Crystal  Space group  Method  Plasma frequency [eV]  Root-mean-square Fermi velocity [×10⁵ m/s]  ρ·λ [×10⁻¹⁶ Ω m²]  Plasma frequency along the direction where it is lowest [eV]  Maximum Drude plasma frequency [eV]  ρλ product along the best axis [×10⁻¹⁶ Ω m²]
monoclinic La$_{3}$InO$_{3}$  C2/m  r2SCAN  2.00  4.63  71.1  0.35  3.39  25.4
monoclinic La$_{6}$SbAs$_{2}$Se$_{3}$  C2/m  r2SCAN+rVV10  3.60  6.11  24.2  3.37  3.87  21.5
orthorhombic Cs$_{2}$AgI  Cmcm  r2SCAN+rVV10  0.48  2.02  487  0.12  0.61  310
hexagonal CaGdNi$_{2}$P$_{2}$  P6$_{3}$/mmc  r2SCAN  3.82  5.36  20.0  0.89  4.64  13.8
Ba3AuBi3  Imm2  r2SCAN+rVV10  0.82  3.17  278  0.46  1.10  163
monoclinic Y$_{4}$SiBiSe$_{2}$  P2/m  r2SCAN+rVV10  3.61  7.20  27.5  3.39  3.76  25.9
LaZnSi2  I41/amd  r2SCAN  3.39  5.42  24.9  2.56  3.74  21.1
orthorhombic V$_{12}$Si$_{3}$P  Pmmm  r2SCAN  2.89  1.87  12.0  2.83  3.01  11.9
La2InAl2  P4/mbm  r2SCAN  2.73  2.84  21.4  2.56  2.80  20.6
monoclinic Y$_{6}$As$_{3}$PS$_{2}$  C2/m  r2SCAN  4.25  8.09  22.6  4.23  4.28  21.6
monoclinic MgZr$_{5}$P$_{6}$  C2/m  r2SCAN  4.33  6.35  17.4  3.62  4.94  13.8
orthorhombic Mn$_{2}$Rh$_{3}$Sn  Cmmm  r2SCAN  3.78  6.16  22.4  3.24  4.11  19.1